At the SevenNet-0 (machine-learned potential) level, SbFeSe3 (R3) (ε_[11-20] = -0.8%, uniaxial) shows a volume of 21.2 A^3/atom.

At the DFT-LDA level, tetragonal zircon bismuth vanadate (I41/amd) (under biaxial strain of +1.2% in the (001) plane) shows a calculated lowest direct band-gap energy E_dir of 2.753 eV.